First-principles data

crystal & symmetry & case & functional & volume [Å³ per atom] \\
\hline
Ba₁.₅Sr₀.₅SiO₄ & Pnma, orthorhombic & randomly mixed alloy & r²SCAN & 15.5 \\